Simulation summary

According to DD-PBE0 + transition-state theory with r2SCAN prefactors, oxygen interstitial (O_i) in a-In-Ga-Zn-O with In:Ga:Zn = 10:1:1 (average over sites) (remark: a learned potential made the glass; not checked against measurements; it may sooner change its charge at most sites; a lower hop is often missed) has a log10 of the excess O²⁻ hopping rate in s⁻¹ over the lowest barrier, charge state -2, at 100 °C of 0.5, a log10 of the excess O²⁻ hopping rate in s⁻¹ over the lowest barrier, charge state -2, at 250 °C of 4.0 and a log10 of the excess O²⁻ hopping rate in s⁻¹ over the lowest barrier, charge state -2, at 400 °C of 6.0. At the HSE06 (relaxed in HSE06) + transition-state theory with r2SCAN prefactors level, an O vacancy holding one H in amorphous Sn-Zn oxide (Sn:Zn = 1:2) (average over sites) (remark: a learned potential made the glass; not checked against measurements) shows a log10 of the hop rate (s⁻¹) for the lowest-barrier jump of metal-bound H to form a hydroxyl, charge state +1, 100 °C of 0.8, a log10 of the hop rate (s⁻¹) for the lowest-barrier jump of metal-bound H to form a hydroxyl, charge state +1, 250 °C of 4.3 and a log10 of the hop rate (s⁻¹) for the lowest-barrier jump of metal-bound H to form a hydroxyl, charge state +1, 400 °C of 6.3. At the DD-PBE0 + transition-state theory with r2SCAN prefactors level, hydrogen substituting for oxygen (H_O) in a-InGaZnO₄ at a low density of 5.24 g/cm³ (average over sites) (remark: a learned potential made the glass; not checked against measurements) shows a log10 of the hop rate (s⁻¹) for the lowest-barrier jump of metal-bound H to form a hydroxyl, charge state +1, 100 °C of -4.2 and a log10 of the hop rate (s⁻¹) for the lowest-barrier jump of metal-bound H to form a hydroxyl, charge state +1, 250 °C of 0.8. At the DD-PBE0 + transition-state theory with r2SCAN prefactors level, an O vacancy holding one H in amorphous In-Zn oxide (In:Zn = 1:5) (average over sites) (remark: a learned potential made the glass; not checked against measurements; in r2SCAN it would probably ionise first at some sites) shows a log10 of the hop rate (s⁻¹) for the lowest-barrier jump of metal-bound H to form a hydroxyl, charge state +1, 100 °C of -3.1 and a log10 of the hop rate (s⁻¹) for the lowest-barrier jump of metal-bound H to form a hydroxyl, charge state +1, 250 °C of 1.5. According to HSE06 (relaxed in HSE06) + transition-state theory with r2SCAN prefactors, an O vacancy in amorphous In2O3 (in cells of 150 atoms) (average over sites) (remark: a learned potential made the glass; not checked against measurements; leaves out hops that are too fast for the theory, which lowers the mean) has a base-10 logarithm of the transition-state-theory rate (per second) for the lowest-barrier vacancy hop, q = +2, 100 °C of 4.1, a base-10 logarithm of the transition-state-theory rate (per second) for the lowest-barrier vacancy hop, q = +2, 250 °C of 6.6 and a base-10 logarithm of the transition-state-theory rate (per second) for the lowest-barrier vacancy hop, q = +2, 400 °C of 8.0. According to HSE06 + transition-state theory with r2SCAN prefactors, interstitial H in amorphous In-Ta oxide (In:Ta = 5:1) (mean over sites) (remark: a learned potential made the glass; not checked against measurements) has a log10 of the intersite proton jump rate in Hz at 100 °C, lowest-barrier hop between O sites, charge state +1 of 5.5 and a log10 of the intersite proton jump rate in Hz at 250 °C, lowest-barrier hop between O sites, charge state +1 of 7.6. At the r2SCAN + transition-state theory level, interstitial O in non-crystalline In-Zn oxide of metal ratio In:Zn = 1:1 (average over sites) (remark: a learned potential made the glass; not checked against measurements; it may sooner change its charge at most sites; a lower hop is often missed) shows a log10 of the excess O²⁻ hopping rate in s⁻¹ over the lowest barrier, charge state -2, at 100 °C of 2.7, a log10 of the excess O²⁻ hopping rate in s⁻¹ over the lowest barrier, charge state -2, at 250 °C of 5.6 and a log10 of the excess O²⁻ hopping rate in s⁻¹ over the lowest barrier, charge state -2, at 400 °C of 7.2.